DFT results

With PET-OMat-S (machine-learned potential), we obtain for PtNi₇ [P6̄m2] a lowest optical-branch frequency at the BZ center (negative for an imaginary mode) of 106.2 cm^-1.